Compound  Space group  System  Method  Energy of substitution [eV]
KRhTe2  R-3m  Mn atom occupying a Rh lattice site (Mn_{Rh}), site fraction 1/7  HSE06  0.60